{"formula": "Ni3Co10Ir", "sg": "P3m1, No. 156", "case": "Ni-site Mn (site 2 of 3), 11.1% Mn-doped", "xc": "DFT-r2SCAN", "density of electronic states g(E) within roughly 0.4 eV on either side of the Fermi level [states/eV per atom]": 0.818, "spin polarization around the Fermi energy [%]": -58.34, "net spin magnetic moment per cell [μB]": 64.11, "largest single-site spin moment (m_max) [μB]": 3.534}
{"formula": "GeSi13C2", "sg": "Cm, No. 8", "xc": "SCAN+rVV10", "density of electronic states g(E) within roughly 0.4 eV on either side of the Fermi level [states/eV per atom]": 0.084}
{"formula": "Ca2GeP2", "sg": "Cmc21", "case": "(100) surface, 7.6 Å film", "xc": "PBEsol+D3(BJ)", "valence band maximum below the vacuum level [eV]": 3.30}
{"formula": "TaNbSn", "sg": "I4mm", "case": "(110) surface, 12.4 Å film", "xc": "HSEsol", "workfunction [eV]": 4.41}
{"formula": "cubic Cu3N", "case": "Cu-site vanadium, substitution level 1/24", "xc": "optB86b-vdW", "remark": "doubtful: the moment doesn't fit the electron count, so bands are partly filled on this k-mesh", "calculated HOMO-LUMO gap [eV]": 0.000}
{"formula": "CuBaN", "sg": "P-1, No. 2", "xc": "DFT-r2SCAN", "calculated HOMO-LUMO gap [eV]": 0.000}
{"formula": "(100) CdBeSe2 surface", "sg": "Pmn2_1, No. 31", "case": "11.7 Å slab", "xc": "DFT-PBEsol", "valence band maximum below the vacuum level [eV]": 5.86}
{"formula": "AgAu2Nb", "sg": "P4/mmm, No. 123", "xc": "PET-OMat-S (machine-learned potential)", "VRH shear modulus G [GPa]": 40.65, "Hill-averaged Young's modulus [GPa]": 110.8, "C11 [GPa]": 200.3, "C12 [GPa]": 87.67, "C13 [GPa]": 111.2, "C33 [GPa]": 188.2}
{"formula": "Ga3AlS2Se4", "sg": "P1, No. 1", "xc": "DFT-r2SCAN", "direction-averaged hole mass m_h (harmonic mean) [mₑ]": 1.151, "VRH shear modulus G [GPa]": 22.86, "Hill-averaged Young's modulus [GPa]": 55.99, "energy of mixing ΔE_mix (reference states: Ga2SSe2 and Al2SSe2, both in space group Imm2) [meV atom⁻¹]": 1.863, "ν (Hill average)": 0.224, "polycrystalline longitudinal elastic wave velocity v_l [km/s]": 3.908}
{"formula": "Ni3Cu2Al3", "sg": "P-1", "xc": "DFT-r2SCAN", "ΔE_f [eV atom⁻¹]": -0.40}
{"formula": "(110) AuIrHf4 surface", "sg": "P4/mmm, No. 123", "case": "4.6 Å slab", "xc": "DFT-HSE06", "remark": "doubtful: it includes the strain energy of another functional's geometry", "γ_surf [J m-2]": 1.91}
{"formula": "(100) ZrPdSb2 surface", "sg": "P4/nmm, No. 129", "case": "6.3 Å slab", "xc": "DFT-r2SCAN", "remark": "doubtful", "density of electronic states g(E) within roughly 0.2 eV on either side of the Fermi level [states/eV per atom]": 0.534}
{"formula": "Pt3Au", "sg": "Cmmm", "case": "Ga substituting for Au, 1 in 8", "xc": "DFT-r2SCAN", "lattice parameter a [angstrom]": 5.606, "cell parameter along the b axis [angstrom]": 8.006, "cell parameter along the c axis [angstrom]": 2.801, "average bond length at the dopant site (12 nearest neighbors) [angstrom]": 2.769, "atomic volume change ΔΩ/Ω_0 [%]": -0.663}
{"formula": "MgV3O4F4", "sg": "Pm", "case": "neutral O vacancy (site 3 of 4), 24-atom cell", "xc": "DFT-r2SCAN", "net spin magnetic moment per cell [μB]": 12, "largest single-site spin moment (m_max) [μB]": 2.090}
{"formula": "(100) Pt2YSi surface", "sg": "Pnma, No. 62", "case": "7.3 Å slab", "xc": "BLYP", "calculated band gap E_g [eV]": 0.00}
{"formula": "Bi3Sb5P6Se2", "sg": "Cm, No. 8", "xc": "PET-OMat-S (machine-learned potential)", "bulk modulus B_0 [GPa]": 37}
{"formula": "(110) RuTa3 surface", "sg": "Fm-3m, No. 225", "case": "6.8 Å slab", "xc": "DFT-HSE06", "remark": "doubtful: it includes the strain energy of another functional's geometry", "γ_surf [J m-2]": 2.89}
{"formula": "PtCo2Fe13", "sg": "P4/mmm, No. 123", "case": "Fe-site Ni (site 4 of 4), 7.69% Ni-doped", "xc": "optPBE-vdW", "density of electronic states g(E) within roughly 0.4 eV on either side of the Fermi level [states/eV per atom]": 0.841, "spin polarization around the Fermi energy [%]": -38.83, "net spin magnetic moment per cell [μB]": 35.77, "largest single-site spin moment (m_max) [μB]": 2.663}
{"formula": "AlInP2", "sg": "Pmm2, No. 25", "case": "neutral Al monovacancy (site 3 of 3), supercell of 24 atoms", "xc": "DFT-PBEsol", "average outward displacement of the defect's nearest neighbors [angstrom]": -0.156, "max. displacement of host atoms [angstrom]": 0.198}
{"formula": "Sr7Ca3", "sg": "P-1", "case": "(100) surface, 11.1 Å film", "xc": "DFT-HSE06", "remark": "doubtful: it includes the strain energy of another functional's geometry", "γ_surf [J m-2]": 0.42}
{"formula": "Ga2TiZr2", "sg": "P4/mbm, No. 127", "xc": "DFT-HSE06", "net spin moment [Bohr magnetons per atom]": 0.46}
{"formula": "TiClI2", "sg": "Ama2, No. 40", "case": "neutral Cl monovacancy, 32-atom host supercell, chemical potentials taken from the elemental phases", "xc": "r2SCAN+D3(BJ)", "E_f [eV]": 2.90}
{"formula": "(010) HgCu2SiS3Se surface", "sg": "Cm, No. 8", "case": "11.6 Å slab", "xc": "HSE12s+SOC", "calculated minimum direct band gap [eV]": 2.045}
{"formula": "BiSbS2I2", "sg": "Pmn2_1, No. 31", "case": "isolated sheet, 2L", "xc": "PET-OMat-S+D3(BJ) (machine-learned potential)", "cleavage energy E_cl [J m-2]": 0.45}
{"formula": "(11-20) Zn3Cd2STe4 surface", "sg": "R3m, No. 160", "case": "8.6 Å slab", "xc": "DFT (LDA)", "remark": "doubtful: it includes the strain energy of another functional's geometry", "γ_surf [J m-2]": 0.26}
{"formula": "SnGe5Si2", "sg": "P3m1, No. 156", "xc": "DFT-PBEsol", "density of electronic states g(E) within roughly 0.4 eV on either side of the Fermi level [states/eV per atom]": 0.139}
{"formula": "Ni2Cu4Al", "sg": "R3m", "xc": "DFT-r2SCAN", "density of electronic states g(E) within roughly 0.4 eV on either side of the Fermi level [states/eV per atom]": 0.622, "spin polarization around the Fermi energy [%]": -26.54, "largest single-site spin moment (m_max) [μB]": 0.479}
{"formula": "(001) Y2LaMg2 surface", "sg": "Cmcm, No. 63", "case": "11.0 Å slab", "xc": "HSE12s", "calculated band gap E_g [eV]": 0.00}
{"formula": "AsP", "sg": "R-3m, No. 166", "case": "P-site S, substitution level 1/26", "xc": "MACE-MPA-0 (machine-learned potential)", "remark": "doubtful: it includes the strain energy of another functional's geometry", "substitution energy [eV]": 0.44}
{"formula": "(110) TaRb3Se2Po2 surface", "sg": "Fmm2, No. 42", "case": "8.5 Å slab", "xc": "SCAN+rVV10", "remark": "doubtful: it includes the strain energy of another functional's geometry", "γ_surf [J m-2]": 0.23}
{"formula": "Ag2Sr3", "sg": "R-3, No. 148", "case": "neutral Sr monovacancy (14-fold site), supercell of 30 atoms", "xc": "DFT-PBEsol", "density of electronic states g(E) within roughly 0.4 eV on either side of the Fermi level [states/eV per atom]": 0.699}
{"formula": "(11-20) Zn3HgS4 surface", "sg": "P3m1, No. 156", "case": "9.6 Å slab", "xc": "DFT-HSE06", "electron affinity (EA) [eV]": 3.82}